DFT results

According to r2SCAN+rVV10//rev-vdW-DF2, the reaction Ru(chd)(CO)3* + O* → Ru(cyclo[CH2CHCHCHCHCH])(CO)3* + OH* on Ru(0001) precovered with 5.0 O per nm² (1.59 nm² cell, chd: 1,3-cyclohexadiene) (remark: the same calculation in rev-vdW-DF2 missed its lab check on clean surfaces' barriers) has a barrier height from the separately adsorbed reactants of 1.68 eV. According to r2SCAN+rVV10, anatase-type TiO2 with Ti-site co-doping by 1 Sr and 2 Ta per 16 formula units (most stable arrangement identified, C2 cell fully relaxed at 0 GPa) (remark: not checked against measurements) has an O-projected weight of the valence band edge of 0.97 and a Ti-projected weight of the conduction band edge of 0.92. According to r2SCAN+rVV10, the reaction CF3COOH → O2CCF3* + H* on amorphous Al2O3 surface with an OH density of 7.2 nm⁻² (1.11 nm² surface unit cell) (remark: one patch of a glass that a learned potential made; other bonds change too; the slab has a lower form) has a Bader partial charge on the reacting Al atom in the transition-state structure of 2.60 e and a Bader partial charge on the reacting H atom in the transition-state structure of 0.65 e. According to r2SCAN+rVV10, single Cu adatom on a free-standing pristine 1T-PtS2 monolayer (where the adatom comes to rest) has a Cu Bader charge of 0.54 e and a minimum Cu–S separation of 2.27 Å. According to harmonic transition-state theory on rev-vdW-DF2, dissociation of adsorbed SiI2CH2CHCH2 into adsorbed SiICH2CHCH2 and an adsorbed I atom on Si-terminated IrSi(011) (axes b < a < c) (remark: this method missed its lab check on barriers; the saddle has no imaginary mode on a rigid slab) has a log10 of the forward rate constant in s⁻¹ at 200 °C of 11.4, a log10 of the forward rate constant in s⁻¹ at 300 °C of 11.6, a log10 of the forward rate constant in s⁻¹ at 400 °C of 11.7 and a log10(k_rev/s⁻¹) at 300 °C, per site at unit coverages of 6.2. At the PBEsol level, As diffusion along the Σ9 (221)[1-10] symmetric tilt grain boundary in fcc Cu (remark: the same calculation in r2SCAN missed its lab check) shows a total activation energy for diffusion along [1-10] of 0.99 eV, a total activation energy for diffusion along [11-4] of 1.10 eV, an activation energy in the easiest direction minus the bulk value of -0.78 eV and an activation energy in the easiest direction minus the bulk value, plus the segregation energy of -1.19 eV. At the HSE06 ΔSCF on r2SCAN+rVV10 geometries level, a C atom (in C8H19HfN2; bonded to H, N, C and Hf) of the adsorbed product of the step O-Hf(NEt2)3* → O-Hf(NEt2)(NEtCHMe)* + HNEt2 (earlier: Hf(NEt2)4 binds at O-H and loses NEt2 as HNEt2) on α-cristobalite SiO2(101) with 4.9 single silanols per nm² (coverage 0.61 per nm²) (remark: its lab check passed, but had no case like this; the product may have lower forms) shows an EB(C 1s) (adsorbate-free surface E_vac = 0, calibrated to one experimental line) of 288.84 eV. At the CCSD(T)//ωB97X-D3(BJ) level, dissociative ionization of gaseous MoO(NH2)2 by electron impact to give MoO(NH2) + NH2⁺ + 2 e⁻ (remark: not checked against measurements; some of this molecule's thresholds have a large triples correction; a ground state's spin is unsure) shows an Eth (thermochemical, 0 K) of 14.86 eV. According to LAK on r2SCAN geometries, an O atom (bonded to 2 In, 1 Ga and 1 Zn; 3.42 Å from the defect) at an O vacancy (charge 0; the missing O was bonded to 2 In and 1 Zn; nearest metals Zn at 1.7 Å, In at 1.8 Å, In at 2.2 Å, Zn at 2.7 Å and Zn at 3.1 Å) in glassy InGaZnO4 (remark: such values missed their lab check; a learned potential made the glass) has an electric quadrupole coupling constant C_Q of the O-17 nucleus of -2.59 MHz. According to r2SCAN + a Boltzmann size-effect model, half-Heusler MgAuSn [F-43m] ((001) single crystal, transport along [110], fully diffuse surface scattering (p = 0)) (remark: not checked against measurements; its bulk resistivity comes from a calculation that missed its lab check) has a resistivity at 295 K for a film thickness of 5 nm of 18.2 μΩ·cm, a resistivity at 295 K for a film thickness of 10 nm of 13.3 μΩ·cm and a resistivity at 295 K for a film thickness of 20 nm of 10.4 μΩ·cm. At the PBEsol level, NbRhSi (niobium rhodium silicide) [Pnma] (after r2SCAN structural relaxation, unit cell with b < a < c) shows a (ρ₀λ)_a, constant mean free path of 55.9 ×10⁻¹⁶ Ω m², a b-axis ρ₀λ figure of merit in the constant-mean-free-path approximation of 37.7 ×10⁻¹⁶ Ω m², a ρ₀λ product along c (constant mean free path approximation) of 52.7 ×10⁻¹⁶ Ω m² and a resistivity scaling figure of merit ρλ (constant-λ approximation, from orientation-averaged σ) of 47.3 ×10⁻¹⁶ Ω m². According to ωB97X-D3(BJ), the transition state of the gas-phase oxidative addition Ir(EtCp)(CO) + H2 → IrH2(EtCp)(CO) (along the triplet reaction coordinate) has a breaking H-H bond distance of 1.03 Å, a Mayer bond index of the cleaving H–H bond of 0.43, a Ir-H distance (shorter forming bond) of 1.65 Å, a Ir-H Mayer bond order (shorter forming bond) of 0.55, a Ir-H distance (longer forming bond) of 1.70 Å and a Ir-H Mayer bond order (longer forming bond) of 0.52.